First-principles data

PBE+D3(BJ) gives the neutral C interstitial in beta-titanium trichloride (24-atom cell) a density of states within about 0.4 eV of the Fermi level of 0.395 states/eV per atom, a net spin moment of the cell of 0.003 μB and a largest spin moment on one atom of 0.002 μB.